| crystal | space group | system | functional | ionisation energy [eV] |
|---|---|---|---|---|
| KNa2As | Fm-3m | (111) surface | r²SCAN+rVV10 | 2.0 |